Computed values

Crystal  System  Method  Remark  Indium-115 isotropic HFC constant [MHz]  ¹¹⁵In dipolar hyperfine coupling T (A∥ = A$_{iso}$ + 2T) [MHz]
bixbyite In$_2$O$_3$  O vacancy ($\mathrm{V_{O}}$), charge +1, spin 1/2, about C1 symmetry, nucleus: In with 5 O at 2.11 to 2.16 Å, 4.06 Å from the atom with the most spin  r2SCAN on HSE06 geometries  probably depends on the cell's size; the isotropic part lacks core polarization  634  11.8